First-principles data

| formula | system | method | r_min(Ru–Ir) measured from the solute [Å] | QTAIM charge of the Ru solute [e] | site volume of the Ru solute from Voronoi tessellation [Å³] |
|---|---|---|---|---|---|
| Ru impurity at the Σ7 (321)[1̄11] symmetric tilt grain boundary of face-centered cubic Ir | most stable site, solute coverage of 1 atom per 0.83 nm² | r²SCAN | 2.59 | 0.38 | 13.8 |